Computed values

Within r2SCAN, K2BaPuO6 (P21/c, no. 14) is found to have an occupation n_5f per Pu atom of 4.7, a centroid of the occupied Pu 5f PDOS (E_VBM = 0) of -2.11 eV, an occupation n_2p per O atom of 4.7 and a centroid of the occupied O 2p PDOS (E_VBM = 0) of -1.77 eV.
Within r2SCAN, Zr3Sn2 (P4/mbm, no. 127) is found to have an occupation n_4d per Zr atom of 3.1, a Zr 4d-band center vs. EF (occupied states) of -1.49 eV, an occupation n_5s per Sn atom of 1.3, a Sn 5s-band center vs. EF (occupied states) of -7.96 eV, an occupation n_5p per Sn atom of 2.9 and a Sn 5p-band center vs. EF (occupied states) of -2.77 eV.
Cu5Zn2Al (I4/mmm, no. 139) was studied in r2SCAN, where its formation energy equals -0.1 eV per atom.
Hf2MoIr (Fm-3m, no. 225) was studied in r2SCAN, where its R at λ = 450 nm equals 47 %, its R at λ = 550 nm equals 50 %, its R at λ = 633 nm equals 54 % and its R at λ = 650 nm equals 54 %.